{"formula": "HfIrIn₅", "sg": "P4/mmm", "xc": "r²SCAN", "density of states within about 0.2 eV of the Fermi level [states/eV per atom]": 0.409, "shear modulus (Hill average) [GPa]": 31.98, "Young's modulus (Hill average) [GPa]": 86.54, "elastic constant C11 [GPa]": 155.8, "elastic constant C12 [GPa]": 57.93, "elastic constant C13 [GPa]": 78.22}
{"formula": "ZrAu₄", "sg": "I4/m", "case": "+2% isotropic strain within the (001) plane", "xc": "HSE06", "volume [Å³ per atom]": 18.1}
{"formula": "GeTiO₃", "sg": "P4mm", "case": "8 GPa", "xc": "HSE06+BSE", "binding energy of the lowest direct exciton [eV]": 0.376, "refractive index at 589 nm with excitons": 2.655}
{"formula": "SiSb₂Te₄", "sg": "R3m", "case": "R3m chemical order, 10% hetero-pairs", "xc": "LDA", "theoretical band gap [eV]": 0.00}
{"formula": "Cs₃FeO₄", "sg": "I4/mmm", "xc": "LDA", "remark": "doubtful: it includes the strain energy of another functional's geometry", "formation energy [eV per atom]": -1.56}
{"formula": "V₆GaN", "sg": "R3̄", "xc": "PBEsol", "volume [Å³ per atom]": 12.3}
{"formula": "NiPtGe2", "sg": "P21/m", "xc": "HISS+SOC", "theoretical band gap [eV]": 0.00}
{"formula": "Ta₂Au₃", "sg": "I4/mmm", "case": "+2% [100] uniaxial strain", "xc": "r²SCAN", "lattice constant c [Å]": 20.36, "density [g/cm³]": 18.04, "mean distance to the nearest neighbour [Å]": 2.870, "shortest distance from Au to its first shell of neighbours [Å]": 2.863, "longest distance from Au to its first shell of neighbours [Å]": 2.997, "mean transverse strain [%]": -0.618}
{"formula": "PdNi₂In", "sg": "P4/mmm", "xc": "PBEsol", "net magnetic moment [μB per atom]": 0.15}
{"formula": "CoCuAl6", "sg": "P-6m2", "xc": "EAM (force field)", "volume [Å³ per atom]": 16.6}
{"formula": "B2 MnV", "xc": "PBEsol", "density of states within about 0.2 eV of the Fermi level [states/eV per atom]": 0.365, "mean Fermi velocity [10⁵ m/s]": 5.032, "shear modulus (Hill average) [GPa]": 128.3, "Young's modulus (Hill average) [GPa]": 331.5, "elastic constant C11 [GPa]": 531.7, "elastic constant C12 [GPa]": 131.9}
{"formula": "Sr₆Ga₂O", "sg": "Fm3̄m", "xc": "MACE-MPA-0 (machine-learned potential)", "lowest optical phonon at the zone centre (negative if imaginary) [cm⁻¹]": -52.18}